Hf2ZrCrN2 (space group Amm2, no. 38) was studied in DFT-HSE06, where its computed bandgap equals 0.00 eV.
As measured, MgGeP2 (sphalerite, F-43m) has a band gap of 2.0 eV. magnesium germanium phosphide (space group I-42d, no. 122) was studied in DFT (LDA), where its computed bandgap equals 1.26 eV.
Within HSEsol, MgLaPt2P2 (space group P-3m1, no. 164) (on the lattice of MgLaNi2P2) is found to have a computed bandgap of 0.00 eV.
Within DFT-PBEsol, La2Y2Sn2O (space group I4/mmm, no. 139) is found to have a computed bandgap of 0.00 eV.
Within DD-PBE0, Pb2CdSnSe4 (space group R3m) (-0.8% uniaxial strain along [0001]) is found to have a computed bandgap of 0.45 eV.
Within DFT (LDA), Pb2Si (space group Imma, no. 74) is found to have a computed bandgap of 0.00 eV.
Within HISS+SOC, Mg2ScZn (space group F-43m, no. 216) is found to have a computed bandgap of 0.00 eV.
SnSi2 (space group I-4m2) was studied in DFT (LDA), where its computed bandgap equals 0.18 eV.
RhNiSb (space group P4/nmm) was studied in PBEsol+DMFT, where its computed bandgap equals 0.00 eV.
Within MS-B86bl, C9Si (space group R3m, no. 160) is found to have a computed bandgap of 1.03 eV.
SrMnCuP2 (space group I-4m2, no. 119) was studied in DFT-HSE06 (remark: not the ground state), where its computed bandgap equals 0.00 eV.
Measurements on unstrained BP (zinc blende, F-43m) find a band gap of 2.0 eV. cubic boron phosphide (-1.2% biaxial strain in the (111) plane) was studied in evGW0@PBEsol, where its computed bandgap equals 1.95 eV.
Within DFT-HSE06, CaPd2P4 (space group I4/mmm, no. 139) is found to have a computed bandgap of 0.00 eV.
Within DFT-HSE06, YSc3InN5 (space group Imm2, no. 44) is found to have a computed bandgap of 1.61 eV.
Within DFT-r2SCAN, SrAgZnAl2 (space group Imm2) is found to have a computed bandgap of 0.00 eV.
In experiments on unstrained CeO2 (Fm-3m), the band gap is 3.2 eV (bulk). ceria (CeO2) (space group Fm-3m) (+1.5% shear strain between [001] and [110]) was studied in r2SCANh, where its computed bandgap equals 3.09 eV.